Calculated properties

SrZrN2 in R-3m by DFT (LDA) → mean atomic volume 13.9 A^3/atom
ScAl₃N₄ in Cc by PET-OMAD-S (machine-learned potential) → mean atomic volume 11.3 A^3/atom